First-principles data

compound & symmetry & system & theory & remark & result \\
\hline
bare a-Al$_{2}$O$_{3}$ surface & - & surface Al atom (bonded to 5 O; 2.5 Å below the adsorbate-free surface's top heavy atom) beside intact adsorbed RuCp2, coverage 0.90 × 10¹⁴ cm⁻² & r2SCAN on r2SCAN+rVV10 geometries & one small patch, and a learned potential made the glass; a bond of the surface opens & Bader charge of Al (ground state) 2.50 e; Bader charge of Al (with the core hole, counting its charge) 2.95 e \\
zinc oxide & - & tellurium at the oxygen position ($\mathrm{Te_{O}}$), overall spin moment 0 μB when the defect charge is +2, 1 μB when it is +1 & HSE06 hybrid DFT & a lower electronic state was found; from an extrapolated curve; such values missed their lab check & relaxation energy (charge +1, from the geometry of charge +2) 1.87 eV \\
Al(CH3)2Cp adsorbed on Al-terminated Ni2Al3(10-11) & - & - & rev-vdW-DF2 & an adsorbate's ring lies on the surface, and has nearly left its metal & zero-point energy change on adsorption -0.08 eV; net Bader charge on the adsorbate -2.73 e; work function change on adsorption (one adsorbate per 1.21 nm²) 0.15 eV; highest harmonic wavenumber of the adsorbate 3006 cm-1 \\
amorphous indium zinc oxide with an atomic In:Zn ratio of 2:1 & - & Zn atom (bonded to 4 O; 3.66 Å from the defect) at an O vacancy holding two H (charge +2; as one H on metal and a hydroxyl; the missing O was bonded to 1 In and 2 Zn; nearest metals Zn at 1.7 Å, In at 2.1 Å, Zn at 2.5 Å, In at 3.4 Å and In at 3.5 Å) & r2SCAN meta-GGA & not checked against measurements; a learned potential made the glass; without the cell's charged background, about 0.2 eV higher per unit of positive charge; with the core hole its sign may differ & initial-state Zn 1s binding-energy shift (relative to its element's mean in the defect-free film) -0.15 eV; initial-state Zn 1s binding-energy shift (relative to the same atom without the defect) 0.10 eV \\
gaseous ZrCl3(dmae) & - & name: trichloro(2-dimethylaminoethoxo)zirconium & ωB97X-D3(BJ) & - & shortest Zr-Cl distance (center to ligand) 2.360 Å; longest Zr-Cl distance (center to ligand) 2.380 Å; Zr-O distance 1.932 Å; Zr-N distance 2.473 Å; smallest Cl-Zr-Cl angle 99 degrees; largest Cl-Zr-Cl angle 115 degrees \\
4H-SiC(000-1), with one H on each top C atom, after replacing 1.0 H per nm² by F & - & reaction H(surface) + HF(g) → F(surface) + H2(g), 0.98 nm² cell & r2SCAN+rVV10 & this method missed its lab check on metals; on the hexagonally stacked one of this polytype's two terraces & mean reaction energy (from zero up to this coverage) 1.38 eV \\
AlN(10-10), with one F on each top Al and one H on each top N & - & band of the antisymmetric Al-N stretch of NH bonded to three Al (7 modes per cell), A$_{cell}$ = 0.9 nm² & DFT (PBEsol) & - & mean length of the stretching bonds 1.892 Å \\
an O vacancy holding one H in amorphous In-Ga-Sn oxide (In:Ga:Sn = 4:1:1) & - & mean over sites, Fermi level at the conduction band minimum, against ½O2 and ½H2 & HSE06 hybrid DFT & a learned potential made the glass; not checked against measurements & formation energy (charge +1) 2.76 eV \\
cobalt & P6$_{3}$/mmc, no. 194 & S at a vacancy trap site, FM state, S 12-fold coordinated to Co & RPBE & - & Bader charge of S -0.77 e; Bader volume of S 14.6 Å³; magnetic moment of S 0.07 μB; change in total magnetic moment from the perfect crystal -1.9 μB \\
MgZn$_{3}$Se$_{4}$ (magnesium zinc selenide) & P$\bar{4}$3m, no. 215 & iridium at the zinc position ($\mathrm{Ir_{Zn}}$), ordered phase of the alloy & HSE06 hybrid DFT & - & distance from the Ir atom to its nearest neighbour, Se (charge -1) 2.43 Å; displacement of the Ir atom from the lattice site (charge -1) 0.39 Å \\
rhombohedral perovskite LAO & - & lanthanum vacancy ($\mathrm{V_{La}}$), overall spin moment 5 μB when the defect charge is +2, 4 μB when it is +1 & HISS & a real capture probably passes through an excited state; the carrier changes its orbital on the way; from an extrapolated curve; such barriers missed their lab check, and real ones can be far lower & Marcus capture barrier (hole capture at charge +1) 0.09 eV \\
boron nitride & - & B PKA, hexagonal BN structure, bonded to 3 N, 192-atom cell at 0 K, at r2SCAN+rVV10's lattice, kicked about 3° off [11-20], 33° from pointing at a bonded neighbour, on a line that passes 0.1 Å from the B atom 2.5 Å ahead, one trajectory after a recoil of 81 eV & PBEsol on r2SCAN geometries & not checked against measurements & energy stored in the relaxed damage 10.46 eV \\
ligand exchange Al(N(CH$_{3}$)$_{2}$)3 + Si$_{2}$H$_{6}$ → AlH(N(CH$_{3}$)$_{2}$)2 + CH$_{3}$N(CH$_{3}$)SiH$_{2}$SiH$_{3}$ in the gas phase & - & - & PW6B95-D3(BJ)//ωB97X-D3(BJ) & not checked against measurements & reaction enthalpy at 298 K 36.7 kJ/mol \\
amorphous indium zinc oxide with an atomic In:Zn ratio of 1:5 & - & O atom (bonded to 4 Zn at 1.94 to 2.14 Å), undefected host, quenched structure no. 4 & r2SCAN with semicore states & such values missed their lab check; a learned potential made the glass & quadrupole coupling C_Q of ¹⁷O 1.30 MHz \\
outward diffusion of C at the Si-terminated ZrSi2(021) surface & - & axes c < a < b, 1.6 C atoms/nm², from its most stable site up to 2.58 Å deep to that on the surface & BEEF-vdW on rescaled rev-vdW-DF2 geometries & not checked against measurements; a host atom moved far off its site & overall barrier (without zero-point energy) 1.02 eV \\
alpha-quartz silica & P3$_{2}$21, no. 154 & aluminum-germanium pair ($\mathrm{Al_{Si}}$–$\mathrm{Ge_{Si}}$), overall spin moment 1 μB when the defect charge is 0, 0 μB when it is -1 & DD-r2SCAN + one-dimensional multiphonon theory with HSE06 coupling & from an extrapolated curve; depends on where the coupling is taken; such values missed their lab check badly, and real capture can be far faster & direct multiphonon capture cross-section at 300 K (hole capture at charge -1) 1.3e-16 cm² \\
dinickel silicide & Pnma, no. 62 & magnesium diffusing by the vacancy mechanism, replacing nickel, paired with a nickel vacancy, b the shortest and c the longest axis & r2SCAN meta-GGA & not checked against measurements & solute-vacancy binding energy (positive if they attract) 0.30 eV \\
SiO$_{2}$ on (11$\bar{2}$0)-oriented SiC (4H polytype) & - & O vacancy with added H (charge -1; 0.8 Å into the amorphous SiO2 from the interface; nearest its centre are O at 1.2 Å, Si at 1.3 Å and H at 1.3 Å) in a stack & PBEsol on HSE06 geometries & atoms' shifts narrowly missed their lab check; one small model of the interface; its carriers may lie in a trap of the stack's own; the passivant doesn't stay bonded at the defect & initial-state C 1s binding-energy shift caused by the defect (one atom 2.8 Å from the defect's centre) -0.46 eV; initial-state Si 2p binding-energy shift caused by the defect (one atom 3.0 Å from the defect's centre) -0.71 eV; initial-state C 1s binding-energy shift caused by the defect (one atom 3.1 Å from the defect's centre) -0.58 eV; initial-state Si 2p binding-energy shift caused by the defect (one atom 3.2 Å from the defect's centre) -0.91 eV; initial-state C 1s binding-energy shift caused by the defect (one atom 3.3 Å from the defect's centre) -0.18 eV; initial-state O 1s binding-energy shift caused by the defect (one atom 3.8 Å from the defect's centre) -0.25 eV \\
the second transition state in the aqueous cleavage of the Si-N bond of Si(NH2)2(OH)-NHSiH3 (a cluster model of silicon nitride) by H3PO4 & - & 2 further explicit waters, etchant at 1 mol/L, associative path; at this point: Si-O forms & B3LYP-D4/C-PCM & - & Si-N distance (bond to the leaving group) 1.743 Å; magnitude of the imaginary frequency 161 cm-1; Si-O distance (forming bond) 2.258 Å; angle between the forming bond and the bond to the leaving group 167 degrees \\
reaction Sc(CH3)Cp2* → ScCp2* + CH3* on Al/Sc-terminated Al3Sc(111) & - & - & rev-vdW-DF2 & - & Sc-C distance in the transition state (breaking bond) 3.09 Å; magnitude of the transition state's imaginary frequency (rigid slab) 153 cm-1; net Bader charge on the adsorbate in the transition state -0.56 e; zero-point correction to the forward barrier -0.05 eV \\
hydroxylated m-HfO$_{2}$($\bar{1}$11) (2.3 terminal OH nm⁻², 2.3 bridging OH nm⁻²) & - & reaction O-H* + Mn(iPr-amd)2 → O-Mn(iPr-amd)* + HiPr-amd (first ligand exchange; iPr-amd = N,N'-diisopropylacetamidinato), lateral cell area of 1.31 nm² & transition-state theory on rev-vdW-DF2//r2SCAN+rVV10 & r2SCAN+rVV10 missed its lab check on barriers; a barrierless path may exist; crowded by its periodic images; the products lie above the transition state & log10 of the rate constant of crossing the barrier in s⁻¹ (from the adsorbed state, 100 °C) 11.1; log10 of the rate constant of crossing the barrier in s⁻¹ (from the adsorbed state, 200 °C) 11.5; log10 of the rate constant of crossing the barrier in s⁻¹ (from the adsorbed state, 300 °C) 11.7; log10 of the rate constant of crossing the barrier in s⁻¹ (from the adsorbed state, 400 °C) 11.9 \\
bromellite (beryllium oxide) & - & vacancy-assisted diffusion of substitutional magnesium on beryllium sites, path: the lowest for long-range travel within one plane, charge -2 & HSE06 hybrid DFT & a rival form or path lies close; not checked against measurements & migration volume (positive if pressure raises the barrier) 0.1 Å³; slope of the migration barrier with tensile biaxial strain in the (001) plane 33 meV/%; slope of the migration barrier with tensile strain under uniaxial stress along [100] (minimum over orientations) -19 meV/%; slope of the migration barrier with tensile strain under uniaxial stress along [100] (maximum over orientations) 75 meV/% \\
ZnO in the zinc blende structure with S on 8.33% of anion sites & - & σ = 0, Zn$_{48}$O$_{44}$S$_{4}$ supercell & r2SCAN+rVV10 & - & effective coordination number of Zn 3.9; mean bond length of Zn 1.983 Å; effective coordination number of O 4.0; mean bond length of O 1.973 Å; effective coordination number of S 4.0; mean bond length of S 2.261 Å \\
interfacial diffusion of S at the Ru(0001)/TiN(111) coincidence interface with N-terminated TiN & - & lattices matched 16:13 by surface cells, in-plane rotation 13.9°, TiN lattice strained to fit by 0.3% and 0.3% & r2SCAN meta-GGA & this method missed its lab check; an idealized interface & activation energy including any defect formation (along [2-1-10]) 2.42 eV; activation energy including any defect formation (along [01-10]) 2.42 eV; activation energy in the easiest direction minus the bulk's -0.57 eV; activation energy in the easiest direction minus the bulk's, plus the segregation energy -2.45 eV \\